- amorphous-phase InGaZnO4, O atom (bonded to 2 In and 2 Zn; 3.09 Å from the defect) at an O vacancy (charge +2; the missing O was bonded to 2 In and 2 Zn; nearest metals Zn at 2.2 Å, In at 2.3 Å, In at 2.4 Å, Zn at 2.5 Å and Zn at 3.4 Å): r2SCAN meta-GGA (remark: such values missed their lab check; a learned potential made the glass) quadrupole coupling C_Q of ¹⁷O -2.92 MHz, field-gradient asymmetry η 0.76